Hf2SnS4Se2 in P3m1, -0.75% biaxial strain in the (0001) plane
functional: r2SCAN+D3(BJ)
median photon energy of the optical transitions: 5.064 eV
ΔE vs. the undeformed cell: 1.489 meV per atom
average in-plane normal stress (+ tensile, − compressive): -1.280 GPa

NaYSSe in R3m, #160, +3% shear strain between [0001] and [1-100]
functional: DFT-PBEsol
median photon energy of the optical transitions: 5.557 eV
ΔE vs. the undeformed cell: 1.719 meV per atom
shear stress τ: 0.795 GPa

ordered Be3Cd0.5Hg0.5S4 in F-43m, #216
functional: r2SCAN-L
median photon energy of the optical transitions: 6.948 eV

bismuth(III) fluoride in Cmcm, #63
functional: G0W0+BSE
median photon energy of the optical transitions: 8.307 eV

ordered Ir2Te1.25S1.75 in P1, #1
functional: DFT-r2SCAN
median photon energy of the optical transitions: 2.423 eV

ordered Y3Sc0.5Al0.5N4 in P2/m, #10
functional: DFT-PBEsol
median photon energy of the optical transitions: 3.162 eV

GeH4 in C2/c
functional: rev-vdW-DF2
median photon energy of the optical transitions: 5.139 eV
energy per atom referenced to the P212121 structure: 122.6 meV per atom

Al2SeSCl2 in Pm, #6
functional: TASK
median photon energy of the optical transitions: 9.663 eV

copper cyanide in P6mm, #183, on the lattice of AuCN
functional: HSE06+BSE
median photon energy of the optical transitions: 4.197 eV

tetragonal strontium tin oxide in I4/mcm, #140, -3.6% uniaxial strain along [110]
functional: DFT-r2SCAN
median photon energy of the optical transitions: 9.716 eV
ΔE vs. the undeformed cell: 14.02 meV per atom
applied uniaxial stress (σ > 0 for tension): -9.325 GPa

indium fluoride In2F3 in C2/m, #12
functional: G0W0+BSE
median photon energy of the optical transitions: 5.166 eV

corundum-type gallium sesquioxide, +6.75% shear strain between [11-20] and [1-100]
functional: mTASK
median photon energy of the optical transitions: 12.48 eV

SbGaO3 in Pnma, on the lattice of SbInO3
functional: DFT-PBEsol
median photon energy of the optical transitions: 5.575 eV

barium lutetium copper sulfide BaLuCuS3 in Cmcm, #63
functional: WC
median photon energy of the optical transitions: 5.266 eV

Fr2KGaCl6 in Fm-3m
functional: DFT-r2SCAN
median photon energy of the optical transitions: 10.47 eV

silver disilicate in P2/c, #13
functional: DFT-HSE06
remark: doubtful: the cell may not be fully relaxed
median photon energy of the optical transitions: 7.256 eV